{"formula": "Al2Pt3La", "sg": "No. 191", "xc": "OFR2", "calculated bandgap [eV]": 0.00}
{"formula": "Cu2SrGe", "sg": "No. 166", "case": "on the lattice of SrCu2Sn", "xc": "DFT-LDA", "calculated bandgap [eV]": 0.00}
{"formula": "1T-SiTe2", "sg": "No. 164", "xc": "r²SCAN+SOC", "calculated bandgap [eV]": 0.00}
{"formula": "In2AgAsS2", "sg": "No. 119", "xc": "HSE06 hybrid DFT", "calculated bandgap [eV]": 0.82}